Computed values

crystal & symmetry & case & theory & bulk modulus [GPa] \\
\hline
AsSb2Te4 & R-3m & - & DFT-LDA & 51 \\
AuCu4NiSn2 & Amm2 & - & SevenNet-0 (machine-learned potential) & 125 \\
Fe2Co5Ni2Si & P4/mmm & - & PET-OMat-S (machine-learned potential) & 190 \\
Nb$_2$MnAu$_9$ & P4/mmm & - & PET-OMat-S (machine-learned potential) & 135 \\
SnCu$_2$SbBi$_2$ & Cm & - & DFT (PBEsol) & 68 \\
Mn$_5$Fe$_2$Co$_7$ & P4/mmm & - & MEAM (force field) & 186 \\
NaCaLaBr$_6$ & P3 & on the lattice of NaPbLaBr6 & r2SCAN meta-GGA & 30 \\
Ti$_2$CoCuAl$_4$ & R$\bar{3}$m & - & SevenNet-l3i5 (machine-learned potential) & 121 \\